Compound & Space group & Functional & Unscreened Drude plasma energy [eV] & Minimum Drude plasma frequency over polarization directions [eV] & Lowest plasmon energy [eV] & Localised surface plasmon Q factor (−ε$_{1}$/ε$_{2}$) for 633 nm light & Solar absorptance of an opaque sample [%] & Light transmittance τ$_{v}$ of a 10 nm layer [%] \\
\hline
Y$_{2}$Pt$_{2}$Cu & Immm, orthorhombic & r2SCAN meta-GGA & 3.57 & 2.55 & 12.04 & 0.14 & 43 & 32 \\